DFT results

At the HSE06 level, the point defect Si(Sn) in monoclinic Mg2Sn2GeO8 in C2/m (1 in every 4 substituted) shows an energy of substitution of -3.6 eV.
At the HSE06 level, the point defect Sn(Ge) in thortveitite-type Sc2Ge2O7 (1 in every 6 substituted) shows an energy of substitution of 1.2 eV.
According to r2SCAN, the point defect Al(Zn) in monoclinic La2Zn2In3 in P2_1/m (1 in every 8 substituted) has a unit-cell edge length a of 4.747 Å, a length of lattice vector b of 7.437 Å, a unit-cell edge length c of 10.47 Å, an average distance from the dopant site to its 5 nearest neighbors of 2.834 Å and a per-atom volume change ΔV/V0 of 0.208 %.
According to SCAN+rVV10, the (0001) surface of Sr4Pt2Au in R-3m (8.5 Å film) has an average DOS within approximately ±0.2 eV of the Fermi level of 0.444 states/eV per atom.
At the HSE06 level, a neutral Li interstitial in Sr2SiS4 in Ama2 (28-atom cell, from the pure elements) shows a formation enthalpy of 0.5 eV.
According to PET-OMat-S (machine-learned potential), the point defect V(Y)⁰ in orthorhombic Mg3Y2Co2 in Cmmm (35-atom simulation cell, with respect to the elemental phases) has a formation enthalpy of 3.2 eV.
At the SevenNet-0 (machine-learned potential) level, the point defect V(Mg)⁰ in orthorhombic MgZn2Te3 in Cmc2_1 (24-atom simulation cell, with respect to the elemental phases) shows a formation enthalpy of 2.4 eV.
According to SOGGA, the (110) surface of Cr5Ir in P4/mmm (8.0 Å film) (remark: doubtful) has an average DOS within approximately ±0.2 eV of the Fermi level of 1.177 states/eV per atom, a spin polarization near EF of 20.62 % and a largest on-site spin moment of 1.700 μB.
According to MGGAC, the point defect P(S) (next to 2 Mo and 1 V) in orthorhombic V2TiMoS8 in Pmm2 (6.25% P substitution) has an average DOS within approximately ±0.4 eV of the Fermi level of 0.369 states/eV per atom, a spin polarization near EF of 17.42 %, a total magnetic moment per cell of 4.186 μB and a largest on-site spin moment of 1.025 μB.
According to PET-OMat-S (machine-learned potential), Bi substituting for Ti in SnB2TiO6 in R-3 (1 in 4) (remark: doubtful: the cells may differ in a second way, such as a distortion that only some of them made, so their differences needn't come from the stated change) has an energy of substitution of 6.1 eV.
At the HSE06 level, the (11-20) surface of LaAu2ZnAl2 in P-3m1 (4.4 Å film) shows an average DOS within approximately ±0.2 eV of the Fermi level of 0.616 states/eV per atom.
At the PBEsol level, a neutral Pd vacancy (11-fold site) in MnPd5Si in P4/mmm (28-atom cell) shows an average DOS within approximately ±0.4 eV of the Fermi level of 0.399 states/eV per atom, a spin polarization near EF of 20.38 %, a total magnetic moment per cell of 16.26 μB and a largest on-site spin moment of 3.915 μB.
At the PBEsol level, a (010)-oriented orthorhombic Pb4SnS4Se surface in Imm2 (11.8 Å slab) shows a surface energy σ of 0.2 J m-2.
According to r2SCAN, monoclinic Sb2OS2 in C2/m has a density of 4.706 g cm⁻³, a mean NN distance of 2.284 Å, a unit-cell edge length a of 11.23 Å, a length of lattice vector b of 4.051 Å, a unit-cell edge length c of 10.24 Å and a conventional unit-cell parameter β of 101.4 degrees. When it is measured, the density is 4.68 g/cm³ (kermesite).
According to HISS+SOC, rhombohedral K5AuP2 in R-3m has a calculated VBM–CBM gap of 2.1 eV.
According to r2SCAN+SOC, trigonal BaMgAg2In2 in P-3m1 has a formation energy from the elements of -0.3 eV/atom.